Computed values

Within LDA + Kubo-Greenwood on PBEsol geometries, randomly distributed Al_Zr substitutional defects in ZrN (zirconium nitride) (space group Fm-3m) (5.8 per 100 lattice sites, or 12% of the Zr sites, atoms at rest, averaged over directions) (remark: not checked against measurements) is found to have a residual electrical resistivity of 26.6 μΩ·cm and a concentration-normalised residual resistivity of the defects of 4.6 μΩ cm per % of sites. Within r2SCAN with spin–orbit coupling, AlAuSc (space group P-62c) (r2SCAN structure) is found to have an average Fermi velocity of 4.01 ×10⁵ m/s. A Zn atom (bonded to 4 O; 3.31 Å from the defect) at interstitial H (charge +1; as a hydroxyl; nearest metals Ga at 2.4 Å, In at 2.6 Å, Zn at 2.8 Å, Ga at 3.2 Å and Zn at 3.3 Å) in amorphous InGaZnO4 of low density (4.75 g/cm³) was studied in LAK on r2SCAN geometries (remark: such values missed their lab check; a learned potential made the glass), where its nuclear quadrupole coupling constant C_Q of ⁶⁷Zn equals 20.8 MHz. atomic O adsorbed on hydroxylated anatase TiO2(001), with 4.7 terminal OH per nm² (coverage 0.78 per nm²) was studied in r2SCAN+rVV10 (remark: the real surface's reconstruction is left out; a bond of the surface opens), where its total Bader charge summed over the adsorbate atoms, net of nuclear charge equals -0.68 e, its vacuum level shift upon adsorption equals 0.03 eV and its adsorbate spin magnetic moment from Hirshfeld partitioning (absolute value) equals 0.00 μ_B. Within rev-vdW-DF2, the reaction chd* → cyclo[CH2CHCHCHCHCH]* + H* on Mo(110) precovered with 10.7 H per nm² (1.12 nm² cell, chd: 1,3-cyclohexadiene) (remark: this method missed its lab check on clean surfaces' barriers; any barrier to entering the layer is left out) is found to have an ETS − E(gas-phase reactant) of -2.13 eV. C (carbon) (space group Fd-3m) (in shear on (110) along [001], other stresses relaxed) was studied in RPBE (remark: not checked against measurements), where its critical engineering shear strain at the stress peak equals 19.2 %. gaseous ZrF3Cl (name: chlorotrifluorozirconium) was studied in B2GP-PLYP-D3(BJ)//ωB97X-D3(BJ), where its vertical ionization potential equals 12.51 eV. Within rev-vdW-DF2, splitting of chemisorbed SiClF2 into adsorbed SiClF and a fluorine adatom on Si-terminated C54-type TiSi2(111) (remark: this method missed its lab check) is found to have an activation barrier relative to the adsorbed reactant of 0.44 eV. the gas-phase ion-pair formation e⁻ + SbH2(NEtMe) → SbH2⁻ + NEtMe⁺ (rearranged) + e⁻ was studied in B2GP-PLYP-D3(BJ)//ωB97X-D3(BJ) (remark: not checked against measurements), where its thermochemical threshold at 0 K equals 5.96 eV. An O atom (bonded to 3 Ga and 1 Zn at 1.87 to 2.18 Å) in amorphous Ga-Zn-O with Ga:Zn = 5:1 (defect-free, quenched sample 1) was studied in LAK on r2SCAN geometries (remark: such values missed their lab check; a learned potential made the glass), where its ¹⁷O NMR quadrupolar coupling parameter C_Q equals 2.42 MHz. an extra Cs atom in fluorosilicate glass (SiOF) with 7% F (Fermi level at mid-gap) was studied in PBEsol on r2SCAN geometries (remark: not checked against measurements; the glass is a bond-switching model), where its energetically favoured charge state equals 1 e. Within r2SCAN+rVV10, wurtzite AlN co-doped with Be (4.17% of cation sites) and Hf (4.17% of cation sites) (stress-free, one quasi-random Al44Be2Hf2N48 cell, uniform polarization reversal through the layered hexagonal structure) (remark: this method missed its lab check; real films switch at far lower fields) is found to have a forward intrinsic coercive field (maximum-slope estimate from the switching path) of 26.9 MV/cm and an intrinsic coercive field for backward switching, from the steepest slope of the energy path of 27.1 MV/cm. AlN in the NaCl (B1) structure containing 25% indium on the metal sites (stress-free, one quasi-random Al36In12N48 cell) was studied in HSE06 on r2SCAN+rVV10 geometries (remark: the same calculation in r2SCAN+rVV10 missed its lab check), where its energy above the wurtzite phase equals 482.3 meV per formula unit. Within optB88-vdW//rev-vdW-DF2, the reaction Cu(Cp)* + O* → Cu* + cyclo[CH(O)CHCHCHCH]* on Cu(111) (remark: this method puts whole depositions too far uphill) is found to have a reaction energy relative to isolated adsorbed species, without coadsorbate interactions of 0.84 eV. Within LAK on r2SCAN geometries, a Zn atom (bonded to 4 O; 3.95 Å from the defect) at an O vacancy holding two H (charge +2; as one H on metal and a hydroxyl; the missing O was bonded to 3 In and 1 Ga; nearest metals Ga at 1.8 Å, In at 2.3 Å, In at 2.3 Å, In at 2.3 Å and In at 3.5 Å) in amorphous In-Ga-Zn oxide (In:Ga:Zn = 5:1:3) (remark: such values missed their lab check; a learned potential made the glass) is found to have a nuclear quadrupole coupling constant C_Q of ⁶⁷Zn of 23.2 MHz. the gas-phase dissociative electron attachment e⁻ + GaEtCl → GaEt + Cl⁻ was studied in PBE0-D3(BJ)//ωB97X-D3(BJ) (remark: not checked against measurements), where its thermochemical threshold at 0 K equals -0.40 eV. Within RPBE//r2SCAN+rVV10, the reaction Ti(NMe2)4 → Ti(NMe2)3* + NMe2* (Ti(NMe2)4 = tetrakis(dimethylamido)titanium) on bare W(110) (1.13 nm² cell) (remark: r2SCAN+rVV10 missed its lab check on barriers) is found to have a ΔE‡ (from the adsorbed state) of 0.52 eV and a TS energy relative to separated reactants of 0.42 eV. Within r2SCAN+rVV10//rev-vdW-DF2, AlCl4 adsorbed on the Al/Ir-terminated IrAl(110) surface (remark: the same calculation in rev-vdW-DF2 missed its lab check) is found to have a ΔEf (vs. Al(s), HCl(g), H2(g)) of -5.99 eV. Selenium on the oxygen site in low quartz (silica) (net spin 1 μB at charge +1 and 0 μB at charge 0) was studied in DD-r2SCAN, where its transition level ε(0/+1) measured from the VBM equals 3.75 eV and its transition level ε(0/+1) measured down from the CBM equals 6.83 eV. Within harmonic transition-state theory on optB88-vdW//rev-vdW-DF2, the CH3C(O)C(CH)CH2 + O → CH2C(CH)C(CH2)O + OH reaction with all species adsorbed on Ru(10-11) (remark: the same calculation in rev-vdW-DF2 missed its lab check on barriers; the barrier may be too low, as DFT didn't follow the whole path) is found to have a lg(kf/s⁻¹) at 200 °C, site-normalised, unit coverages of 0.5, a lg(kf/s⁻¹) at 300 °C, site-normalised, unit coverages of 2.6, a lg(kf/s⁻¹) at 400 °C, site-normalised, unit coverages of 4.2 and a log10 of the reverse rate constant in s⁻¹ at 300 °C, per site at unit coverages of 6.1. the reaction Ta(N(CH3)2)(NH)* + H* → Ta(NH)* + HN(CH3)2* on N-terminated ε-TaN(10-11) was studied in optB88-vdW//rev-vdW-DF2 (remark: the same calculation in rev-vdW-DF2 missed its lab check; the saddle is only one stage's, and another may be higher; DFT didn't follow the whole path), where its Ea relative to separately adsorbed reactants equals 2.11 eV. the bond scission of adsorbed PFO that gives PO* and F* on iridium (111) was studied in harmonic transition-state theory on rev-vdW-DF2 (remark: this method missed its lab check on barriers), where its log₁₀ of the forward rate constant kf (s⁻¹) at 200 °C equals 3.1, its log₁₀ of the forward rate constant kf (s⁻¹) at 300 °C equals 4.9, its log₁₀ of the forward rate constant kf (s⁻¹) at 400 °C equals 6.2 and its log10 of the reverse rate constant in s⁻¹ at 300 °C, per site at unit coverages equals 9.4. CH2OH adsorbed on Ni/Si-terminated NiSi(111) was studied in RPBE//rev-vdW-DF2 (remark: the same calculation in rev-vdW-DF2 missed its lab check), where its E_f [CH4(g)/H2O(g)/H2(g) reference] equals 1.23 eV. Within ωB97M-V//ωB97X-D3(BJ), the gas-phase dissociation Hacac⁻ → CH3C(CH)OH + CH3CO⁻ (parent molecule: acetylacetone (enol)) (remark: not checked against measurements; more diffuse functions might bind the anion more; the ion is at best metastable; a dipole-bound anion wouldn't show in this basis) is found to have an E_diss at 0 K of 4.16 eV. Within RPBE//rev-vdW-DF2, the reaction 3 Ir(CH2CHCH2)3(g) + 5/2 Si2H6(g) → Ir3Si5(s) + 9 CH3CHCH2(g) + 3 H2(g) (remark: this method missed its lab check, putting depositions too far uphill) is found to have a reaction energy (electronic) of -13.05 eV, a ΔG_rxn (200 °C, each gas at 1 bar) of -17.50 eV, a ΔG_rxn (300 °C, each gas at 1 bar) of -18.49 eV and a ΔG_rxn (400 °C, each gas at 1 bar) of -19.47 eV. Within ωB97M-V//ωB97X-D3(BJ), the gas-phase reaction RhF2Cl⁻ → RhFCl⁻ + F (remark: not checked against measurements; a ground state's spin is unsure) is found to have an E_diss at 0 K of 3.65 eV. Within r²SCAN, substitutional B on Si sites at the CoSi(001)/TiN(111) interface (B20 CoSi, Ti-terminated TiN) (substituting for Si 1.9 Å from the interface plane, one solute atom per 1.15 nm², matched at 6:15 surface cells, rotated by 0°, TiN strained by 1.5% and -2.4%) (remark: not checked against measurements; an idealized interface, with no sites tried inside the TiN; the host has moments that may be an artifact; the interface was relaxed in a higher electronic state) is found to have a segregation energy E_seg (zero: solute substituting in bulk CoSi, negative: bound) of -0.63 eV. Within r2SCAN-D4//ωB97X-D3(BJ), gaseous IrCl2Br⁻ (doublet, anion of: bromodichloroiridium) (remark: a ground state's spin is unsure) is found to have a ΔEel(doublet → quartet) of 0.09 eV. gaseous FeBr (name: iron monobromide) was studied in CCSD(T)//ωB97X-D3(BJ) (remark: not checked against measurements), where its anion VDE equals 1.76 eV. aqueous-phase water attack on the H-rich nitride or polysilazane model cluster SiH(NH2)2-NHSiH3 with rupture of the Si–N bond (3 further explicit waters, in pure water, associative path) was studied in PBE0-D3(BJ)/SMD//B3LYP-D4 (remark: this method missed its lab check; in ωB97M-V/SMD it lies below a neighboring minimum, so is no barrier from that side), where its Gibbs free energy change at 25 °C from the isolated reactants to the third transition state (transfer of hydrogen) equals 13.3 kJ/mol. Within PBEsol on rescaled r2SCAN geometries, an isolated 1.88 nm thick (110) slab of Al3Sc (scandium trialuminide) (space group Pm-3m) (13 atomic layers, both faces Al-terminated) is found to have a Fermi-level DOS per atom of 0.457 states/(eV atom). Substitutional C (C_Al) in the off-centre configuration in CaAl2 (space group Fd-3m) was studied in RPBE (remark: not checked against measurements), where its defect formation energy relative to the lowest-energy C site at the Al-rich limit where a native defect becomes spontaneous equals 1.67 eV, its defect formation energy relative to the lowest-energy C site at the Ca-rich limit where a native defect becomes spontaneous equals 0.69 eV and its relative formation energy of C (most stable site = 0) at chemical potentials midway between the two limits equals 1.18 eV.